Calculated properties

Calculations on RuP4 (P41212) (temperature: 600, grain: 50) with Boltzmann equation in r2SCAN yield a mean lattice thermal conductivity at 600 K by the Boltzmann equation in r2SCAN of 7.45 W/(m K), a lattice thermal conductivity in its worst direction at 600 K by the Boltzmann equation in r2SCAN of 7.25 W/(m K), a ratio of the best direction's lattice thermal conductivity to the worst's at 600 K by the Boltzmann equation in r2SCAN of 1.04, a mean width of the phonons, as a share of their frequency, at 600 K by the Boltzmann equation in r2SCAN of 1.06 %, a share of the lattice thermal conductivity that is tunnelling between modes at 600 K by the Boltzmann equation in r2SCAN of 4.34 % and a mean lattice thermal conductivity in grains of 50 nm at 600 K by the Boltzmann equation in r2SCAN of 4.24 W/(m K).